DFT results

The (001) facet of AlLiSi in P4/nmm (film thickness 19.9 Å) was studied in rev-vdW-DF2 (remark: doubtful: it includes the strain energy of another functional's geometry), where its surface energy equals 0.55 J/m2.
Br substituting for Se (site 4 of 7) in Hf4Se7Te in Pm (1 in 14) was studied in LAK, where its calculated gap between filled and empty levels equals 0.000 eV.
Within SCAN, the Li_{i}^{×} defect in ordered Sn0.25Ge0.75 in P-4m2 (32-atom cell, Sn-rich growth conditions) (remark: doubtful: it includes the strain energy of another functional's geometry) is found to have a formation energy of -0.34 eV.
Within DFT-PBE, the (001) facet of beta-FeB (film thickness 6.0 Å) is found to have a density of states within about 0.2 eV of the Fermi level of 0.622 states/eV per atom, a spin polarisation near the Fermi level of -37.17 % and a largest spin moment on one atom of 2.001 μB.
The (11-20) facet of ordered Cd0.5Zn0.5Te in R3m (film thickness 8.9 Å) was studied in PBE0@PBE, where its ionization energy equals 6.08 eV.
Within PBE+D3(BJ), a sheet of NbWS4 in Cm (1 layer) is found to have a cleavage energy of 0.59 J/m2.
Within optB88-vdW, the (110) facet of ordered Ti0.5Zr0.5N in P4/mmm (film thickness 11.0 Å) is found to have a calculated band gap of 0.00 eV.
Within optB88-vdW, a (111)-oriented film of InLa3 (approximately 9 Å thick, with Mg on the outermost In sites) is found to have a work function of 3.27 eV.